Calculated properties

With r²SCAN+rVV10, we obtain for Rb7Ce3GdMnS12 (C2) (remark: the magnetic order is undecided) a net magnetization of 0.5 μB/atom.

With PBEsol, we obtain for the (110) surface plane of YPd6Sn (Fm-3m) a surface energy γ of 1.7 J/m².

With r²SCAN, we obtain for the (311) surface of Co2Pt6B (Fm-3m) a workfunction of 5.2 eV.

With r²SCAN+rVV10, we obtain for Mg9Si2Te12 (P-31m) a formation energy of -0.8 eV/atom.

With r²SCAN, we obtain for V3Tc2 (I4/mmm) a formation energy of -0.4 eV/atom.

With HSE06, we obtain for SrAl2Te4 (I422) a calculated min. direct gap of 2.33 eV.

With r²SCAN, we obtain for the (211) surface of NiCuP6 (Pn-3) (no spin) a surface energy γ of 0.8 J/m².

Calculations on the (111) surface plane of Ba2O(O2) (Pbcn) with r²SCAN yield a surface energy γ of 0.5 J/m².

Calculations on Hf2Al4C5 (R-3m) with r²SCAN yield a shear modulus μ of 143 GPa and a Young's modulus of 346 GPa.

With the RPA on the rivals' mixture (on r²SCAN's orbitals), we obtain for Sr3Pd4H12 (Im-3m) an energy relative to the competing phase assemblage in the random-phase approximation of 30 meV/atom.

With r²SCAN, we obtain for RbAuSn15Te15 (P1) a calculated min. direct gap of 0.40 eV.

With r²SCAN, we obtain for CoNi9 (Cmcm) a shear modulus μ of 91 GPa and a Young's modulus of 239 GPa.

With r²SCAN, we obtain for HgSiSe3 (Pnma) a bulk modulus K of 16 GPa.

With r²SCAN+rVV10, we obtain for CuHg2GaTe4 (I-42m) a net magnetization of 0.0 μB/atom.

With r²SCAN, we obtain for CoRh4Cd2SiB2 (P4/mbm) a net magnetization of 0.0 μB/atom.

With r²SCAN+rVV10, we obtain for the (0001) surface plane of LiBC (P6_3/mmc) a surface energy γ of 1.4 J/m².

With r²SCAN, we obtain for PbBe2Si2O7 (Pmn2_1) a shear modulus μ of 56 GPa and a Young's modulus of 136 GPa.

Calculations on Cu3Ga4Se8 (C2) with r²SCAN+rVV10 yield a net magnetization of 0.0 μB/atom.

With r²SCAN, we obtain for a v(Cu)⁰ center in CuInGaO4 (P2_1/m) (Cu-rich conditions) an energy of formation of 2.2 eV.

Calculations on SrAlSnN3 (Pmc2_1) with HSE06 yield a formation energy of -0.7 eV/atom.

With r²SCAN, we obtain for CsNaSn2O3 (R32) a density of 4.47 g/cm³, an E_hull (compound itself excluded from the hull) of 65 meV/atom and a cohesion energy of 3.93 eV/atom.

Calculations on CrZn12 (Im-3) (non-spin-polarized) with r²SCAN yield a shear modulus μ of 17.8 GPa and a Young's modulus of 50.2 GPa.

With r²SCAN, we obtain for Ti3Tc23Si3 (R3m) a formation energy of -0.3 eV/atom.

Calculations on Cs2Hf4Zr2C3O6 (P2_1/c) with r²SCAN yield a net magnetization of 0.0 μB/atom.